transition-state theory on ωB97M-V//r2SCAN+rVV10 run on amorphous HfO₂ film surface carrying 6.7 fluorine atoms per nm², ligand transfer F* + SiBr4 → Br* + SiFBr3, which hands Br to a top Hf atom (originally bonded to 5 F and 1 O), simulation cell with a 1.19 nm² cross-section parallel to the surface (remark: r2SCAN+rVV10 missed its lab check on barriers; a higher saddle may lie on the way; one patch of a glass that a learned potential made; the barrier may be largely the molecule's release from another site; the surface is metastable, as it has a lower form) finished: log10 of the reaction rate per free site (s⁻¹) from the gas at 1 Torr and 150 °C = -1.5, log10 of the reaction rate per free site (s⁻¹) from the gas at 1 Torr and 250 °C = -1.3, log10 of the reaction rate per free site (s⁻¹) from the gas at 1 Torr and 350 °C = -1.1, base-10 logarithm of the forward rate constant in s⁻¹ at 150 °C, with the adsorbed state as the initial state = 1.4, base-10 logarithm of the forward rate constant in s⁻¹ at 250 °C, with the adsorbed state as the initial state = 3.3, base-10 logarithm of the forward rate constant in s⁻¹ at 350 °C, with the adsorbed state as the initial state = 4.6